{"formula": "LiMg2Ga", "sg": "#225", "xc": "GGA-PBEsol", "phonon-limited electrical resistivity at 300 K in the lowest-resistivity direction [μΩ cm]": 24.97, "resistivity anisotropy ρ_max/ρ_min": 1.00, "ρ_ph(77 K) from Ziman's resistivity formula [μΩ cm]": 4.38, "temperature coefficient of the phonon-limited resistivity at 300 K [% per K]": 0.36, "Drude relaxation time at 300 K [fs]": 10.6, "DFT-PBEsol intraband plasma frequency [eV]": 4.30}
{"formula": "K2Pd(CN)4 (potassium tetracyanopalladate(II))", "sg": "#14", "xc": "HSE06", "calculated minimum vertical gap between the valence and conduction bands [eV]": 5.54, "crystal density [g cm⁻³]": 2.05, "energy above the lowest-energy combination of other phases [meV/atom]": 67}
{"formula": "copper iodide-V", "xc": "r2SCAN+D4", "crystal density [g cm⁻³]": 5.96, "measured": "CuI (marshite, F-43m): density = 5.68 g/cm³ (measured specific gravity)"}
{"formula": "Si2(OH)3F5", "sg": "#1", "xc": "r2SCAN+rVV10", "ΔE_f [eV per atom]": -2.54}
{"formula": "RbNaAs2", "sg": "C2221", "xc": "r2SCAN+rVV10", "ΔE_f [eV per atom]": -0.54}
{"formula": "KC2O3F3", "sg": "#8", "xc": "HSE06", "calculated VBM–CBM gap [eV]": 7.88}
{"formula": "Ba3W2O9", "sg": "#166", "xc": "r2SCAN, of the electrons alone, at long wavelengths", "refraction index": 2.119, "double refraction": 0.132}